According to r²SCAN, YSi2 (space group C2/m) has an elastic constant C44 of 53.3 GPa, an elastic constant C55 of 63.0 GPa, an elastic constant C66 of 80.5 GPa, an elastic constant C15 of -12.4 GPa, an elastic constant C25 of 5.1 GPa and an elastic constant C35 of -18.8 GPa.

At the r²SCAN level, Li₃NpPu₂Se₆ (space group C2/m) shows a magnetization M of 1.2 μB per atom.

At the r²SCAN level, Mg₃Pt₄Ti (space group Pmma) shows a mean net atomic charge of Mg from Bader analysis of 1.62 e, a mean net atomic charge of Ti from Bader analysis of 1.60 e and a mean net atomic charge of Pt from Bader analysis of -1.62 e.

At the r²SCAN+rVV10 level, rhombohedral Sb (space group R-3m) shows an imaginary part of the interband dielectric function at 0.5 eV of 83, an imaginary part of the interband dielectric function at 0.75 eV of 74, an imaginary part of the interband dielectric function at 1 eV of 68, an imaginary part of the interband dielectric function at 1.25 eV of 62, an imaginary part of the interband dielectric function at 1.5 eV of 55 and an imaginary part of the interband dielectric function at 2 eV of 47.

According to r²SCAN, CaGaPtSn (space group Amm2) has a K0 of 76 GPa.

At the r²SCAN level, TaNb2Mo3 (space group P4/mmm) shows an optical absorption per unit volume of a small spherical particle in water between 400 and 700 nm of 12 μm²/μm³ and an optical absorption per unit volume of a small spherical particle in water between 700 and 1350 nm of 3.9 μm²/μm³.

At the r²SCAN level, Ti2Sn (space group I4/mmm) shows a smallest titanium–titanium separation d_min of 2.84 Å and a distance between the nearest titanium and tin atoms of 2.91 Å.

According to r²SCAN+rVV10, F₁₁I₂Sb₂ (space group C2) has an average volume per atom of 17 Å3/atom.

According to r²SCAN, the 119Sn Mössbauer spectrum of Mg6Pd2Sn (space group Immm) has a mean IS (vs. CaSnO₃ or SnO₂) of 1.96 mm/s.

At the r²SCAN+rVV10 shifted to the HSE06 gap level, Mg(NO₃)₂·2H₂O (space group P2₁/c) shows an optical absorption edge at 1 μm⁻¹ (direct transitions only) of 5.65 eV, a computed excess of the optical onset over the energy gap of 0.10 eV, an optical absorption edge at 10 μm⁻¹ (direct transitions only) of 6.50 eV, an optical absorption coefficient for vertical transitions at a wavelength of 589 nm of 0.00 per μm and an ideal PCE at 0.5 μm absorber thickness (direct transitions only) of 0.0 %.

According to r²SCAN, InNi₂Y (space group Pmma) (remark: metallic, and in good metals electrons carry most of the heat) has a Pugh's ratio B/G of 2.08, a longitudinal speed of sound of 4.63 km/s, a sound velocity vT (shear mode) of 2.50 km/s, a Debye-averaged speed of sound of 2.79 km/s, a Debye temperature TD of 320 K and a κ_min of 0.79 W/m-K.

At the r²SCAN level, Ti3RhC (space group Cmcm) shows an average volume per atom of 14 Å3/atom.